Computed values

| Formula | System | Theory | Remark | E − Ewz [meV per formula unit] |
|---|---|---|---|---|
| Mg+Mo co-substituted AlN in the zinc blende structure (cation site fractions: Mg 6.25%, Mo 2.08%) | no applied stress, one SQS realization with cell contents Al44Mg3MoN48 | PBEsol | not checked against measurements | 36.8 |
| Zn0.67Mg0.33O in the NaCl (B1) structure with 4.17% tin on the metal sites and compensating metal vacancies on 4.17% of them | no applied stress, one SQS realization with cell contents Zn28Mg16Sn2O48 | PBEsol | the same calculation in r2SCAN+rVV10 missed its lab check | 8.9 |